{"compound": "PdGa5", "space_group": "I4/mcm", "system": "+2.25% shear strain between [110] and [001]", "method": "MVS", "electronic density of states near the Fermi level (within about 0.4 eV) [states/eV per atom]": 0.233}
{"compound": "Sc3Sb2Te", "space_group": "P-3m1", "method": "GGA-PBEsol", "electronic density of states near the Fermi level (within about 0.2 eV) [states/eV per atom]": 0.376, "Hill shear modulus [GPa]": 40.15, "E_Hill [GPa]": 101.2, "c11 [GPa]": 121.0, "c12 [GPa]": 37.33, "c13 [GPa]": 52.78}
{"compound": "Li3AsO4", "space_group": "P-43n", "system": "+3% biaxial strain in the (001) plane", "method": "HSE", "crystallographic density D_x [g/cc]": 3.095, "mean nearest-neighbour distance [Å]": 1.832, "minimum first-shell distance around As [Å]": 1.700, "maximum first-shell bond length around arsenic [Å]": 1.700, "relative change in the (001) interplanar spacing [%]": -1.455, "expt.": "unstrained Li3AsO4 (orthorhombic, Pnma): density 3.07 g/cm³"}
{"compound": "Ca2LaInS4", "space_group": "P2/m", "method": "r²SCANh", "calculated bandgap energy [eV]": 0.5}
{"compound": "MgGeAs2", "space_group": "I-42d", "method": "r²SCAN", "effective mass of electrons [m0]": 0.10}
{"compound": "Ni6Pd2Sn3Sb", "space_group": "Pmm2", "system": "+1% uniaxial strain along [001], other dimensions held", "method": "r²SCAN", "electronic density of states near the Fermi level (within about 0.4 eV) [states/eV per atom]": 0.625, "E(ε) − E(0) [meV/atom]": 1.094, "applied uniaxial stress (σ > 0 for tension) [GPa]": 2.114}
{"compound": "C7H10N2O2", "space_group": "P-1", "system": "at 6 GPa", "method": "DD-r²SCANH", "calculated bandgap energy [eV]": 7.3}
{"compound": "Ti4CoGa3", "space_group": "Pmm2", "method": "r²SCAN", "ΔH_f [eV atom⁻¹]": -0.4}
{"compound": "TaSnPtS6", "space_group": "P3m1", "method": "r²SCAN+rVV10", "ΔH_f [eV atom⁻¹]": -0.8}
{"compound": "Mg3NbN3", "space_group": "Cmcm", "method": "HSE", "calculated bandgap energy [eV]": 0.3}
{"compound": "Sn4AtI7", "space_group": "Cm", "method": "DFT-LDA", "ΔH_f [eV atom⁻¹]": -0.8}
{"compound": "HgSnSeTe", "space_group": "R3m", "method": "DFT-LDA", "electronic density of states near the Fermi level (within about 0.2 eV) [states/eV per atom]": 0.404, "average Fermi velocity [10⁵ m/s]": 7.673}
{"compound": "Zr6CSn", "space_group": "R-3", "method": "SevenNet-0 (machine-learned potential)", "c44 [GPa]": 14.15, "VRH Poisson's ratio": 0.413, "longitudinal acoustic velocity (polycrystalline average) [km s⁻¹]": 4.062, "polycrystalline shear wave velocity [km s⁻¹]": 1.562, "Debye temperature (elastic) [K]": 190.7}
{"compound": "ZnO", "space_group": "P3m1", "system": "+2.4% uniaxial strain along [11-20]", "method": "GGA-PBEsol", "calculated bandgap energy [eV]": 0.6, "expt.": "unstrained ZnO (adamantine, P63mc): band gap 3.3 eV (300 K)"}
{"compound": "Sc4NO3", "space_group": "Pm-3m", "method": "GAM", "ΔH_f [eV atom⁻¹]": -2.1}
{"compound": "Nb3In", "space_group": "P4/mmm", "method": "HSE", "remark": "doubtful", "average Fermi velocity [10⁵ m/s]": 3.686}
{"compound": "Zn2SSe", "space_group": "Cm", "system": "+0.5% uniaxial strain along [100]", "method": "MS2", "effective mass of electrons [m0]": 0.16}
{"compound": "Co3PtCu4", "space_group": "P2/m", "system": "-0.8% biaxial strain in the (001) plane", "method": "PBEsol+DMFT", "largest screened d-shell local moment in the paramagnetic phase [μ_B]": 1.279, "largest instantaneous d-shell moment m_inst [μ_B]": 1.755, "QP mass enhancement": 3.538}
{"compound": "MoTlOF2", "space_group": "Imma", "system": "C2/m order", "method": "RPA@r²SCAN", "remark": "doubtful: it includes the strain energy of another functional's geometry", "energy relative to the P4/mmm ordering [meV/atom]": -28.77}
{"compound": "BeSe2", "space_group": "Pnnm", "method": "GFN1-xTB (tight binding)", "volume [A^3/atom]": 17}
{"compound": "MnRh2Pb4", "space_group": "P4/mmm", "method": "HSE", "remark": "not the ground state", "magnetization M [μB per atom]": 0.0}
{"compound": "Fe4Pd3Ni", "space_group": "I4/mmm", "method": "LDA (VWN)", "magnetization M [μB per atom]": 1.6}
{"compound": "In2Ga3P5", "space_group": "Cm", "system": "-1.2% uniaxial strain along [010]", "method": "GLLB-SC", "calculated bandgap energy [eV]": 2.0, "expt.": "Ga0.6In0.4P (alloy, F-43m): optical gap 1.85 eV (continuous film 3-3.5 nm thick on GaP(111), made by In ion implantation and annealing, optical absorption edge extrapolation)"}
{"compound": "LiLa2NbO6", "space_group": "R3", "method": "BEEF-vdW", "ΔH_f [eV atom⁻¹]": -3.1}